Computed values

* (1 0 0)-oriented CaMnOS surface [Cmc2₁], thickness t = 3.7 Å: r²SCAN (remark: not the ground state; doubtful: the cells may differ in a second way, such as a distortion that only some of them made, so their differences needn't come from the stated change) surface energy 0.80 J/m²
* (0 0 1)-oriented Mg₅Au₆Ga surface [Immm], thickness t = 6.9 Å: r²SCAN surface energy 0.93 J/m²